{"formula": "monoclinic Cl₆Cs₃Sc", "sg": "C2/c", "xc": "r²SCAN+rVV10", "Cs 5p electron count per atom (filled states)": 6.0, "centre of gravity of the occupied Cs 5p states with respect to the top of the valence band [eV]": -5.95, "Sc 3d electron count per atom (filled states)": 1.5, "Cl 3p electron count per atom (filled states)": 5.6, "centre of gravity of the occupied Cl 3p states with respect to the top of the valence band [eV]": -1.04}
{"formula": "hexagonal In₂S₃", "sg": "P6₁", "xc": "r²SCAN+rVV10", "In 5s electron count per atom (filled states)": 0.9, "centre of gravity of the occupied In 5s states with respect to the top of the valence band [eV]": -5.73, "In 5p electron count per atom (filled states)": 1.5, "S 3p electron count per atom (filled states)": 4.6, "centre of gravity of the occupied S 3p states with respect to the top of the valence band [eV]": -1.91}
{"formula": "orthorhombic Fe₆YZn₆", "sg": "Immm", "xc": "DFT (r2SCAN)", "Y 4d electron count per atom (filled states)": 2.6, "barycentre of the filled part of the Y 4d band referenced to the Fermi energy [eV]": -2.32, "Fe 3d electron count per atom (filled states)": 6.8, "barycentre of the filled part of the Fe 3d band referenced to the Fermi energy [eV]": -2.49, "Zn 3d electron count per atom (filled states)": 10, "barycentre of the filled part of the Zn 3d band referenced to the Fermi energy [eV]": -7.34}
{"formula": "orthorhombic Cu₂Ga₂LaPt", "sg": "Cmmm", "xc": "DFT (r2SCAN)", "La 5d electron count per atom (filled states)": 2.3, "barycentre of the filled part of the La 5d band referenced to the Fermi energy [eV]": -2.65, "La 4f electron count per atom (filled states)": 0.2, "barycentre of the filled part of the La 4f band referenced to the Fermi energy [eV]": -2.25, "Pt 5d electron count per atom (filled states)": 9.0, "barycentre of the filled part of the Pt 5d band referenced to the Fermi energy [eV]": -3.61}